| compound | space group | system | method | remark | specific surface energy [J/m²] |
|---|---|---|---|---|---|
| ScZr3Cu4 | P4/mmm | (110) surface, 11.3 Å film | LDA (VWN) | doubtful: it includes the strain energy of another functional's geometry | 1.76 |
| (101̄0)-oriented MoPd₅ surface | P6̄2m | 8.3 Å film | r2SCAN | - | 1.86 |
| BaSr3Cu2 | C2/m | (110) surface, 8.3 Å film | PET-OMat-S (machine-learned potential) | - | 0.41 |
| (010)-oriented ordered In₀.₅Al₀.₅S surface | Ima2 | 18.0 Å film | HISS | doubtful: it includes the strain energy of another functional's geometry | 0.38 |
| (100)-oriented ordered PbSe₀.₇₅Te₀.₂₅ surface | Imm2 | 6.2 Å film | r2SCAN | - | 0.14 |
| (101̄0)-oriented HfAu₂Al surface | P6₃/mmc | 11.4 Å film | r2SCAN+SOC | doubtful: it includes the strain energy of another functional's geometry | 1.88 |
| (100)-oriented Nb₂MnSi₂ surface | P4/mbm | 9.5 Å film | r2SCAN+rVV10 | not the ground state; doubtful: it includes the strain energy of another functional's geometry | 2.95 |
| (001)-oriented vanadium tetraphosphide surface | C2/m | 19.5 Å film | optB86b-vdW | doubtful: it includes the strain energy of another functional's geometry | 1.57 |
| (110)-oriented TiW₂ surface | I4/mmm | 11.1 Å film | HSE12s | doubtful: it includes the strain energy of another functional's geometry | 2.94 |
| (100)-oriented LaPd₂SbP surface | P4/nmm | 8.9 Å film | r2SCAN+SOC | - | 0.94 |
| (101̄0)-oriented In₂GaAs₂Sb surface | P3̄m1 | 6.8 Å film | r2SCAN | - | 0.45 |
| MoPt3Cu2 | P4/mmm | (101) surface, 10.7 Å film | PBEsol | doubtful: the cell, or its vacuum, may be too small for this result | 2.41 |